Calculations on holes in Ba2Nb2O7 in Cmc21 with HSE06 + spin-orbit coupling yield a peak thermoelectric power factor per relaxation time at 300 K of 16 ×10¹⁰ W/(m K² s), a peak thermoelectric power factor per relaxation time at 600 K of 22 ×10¹⁰ W/(m K² s) and a peak thermoelectric power factor per relaxation time at 900 K of 25 ×10¹⁰ W/(m K² s).
Calculations on ordered Mg0.5Zn0.5O in P3m1 with r²SCAN yield a wavenumber of the most intense Raman band of 652 cm-1, a percent area of the most intense Raman band of 40, a Raman efficiency of the strongest peak of 20 ×10⁻⁹ per cm per sr, a spectrally integrated Raman efficiency (all bands) of 51 ×10⁻⁹ per cm per sr and a mean ε∞ of 3.67.
Calculations on TiP2S6 in Fdd2 with r²SCAN yield an elastic stiffness constant C44 of 13.9 GPa, an elastic stiffness constant C55 of 1.7 GPa and an elastic stiffness constant C66 of 10.2 GPa.
Calculations on Ti2Si2O7 in C2/m with r2SCAN+U and HSE06 (remark: has imaginary modes) yield an ion-clamped dielectric constant of 3.45, a refr. index of 1.86, a refractive index anisotropy (Δn) of 0.055, an optical reflectivity at photon energies below Eg of 0.090, an electronic polarizability of 13.0 Å³ per formula unit and a maximum polar LO phonon wavenumber of 1242 cm-1.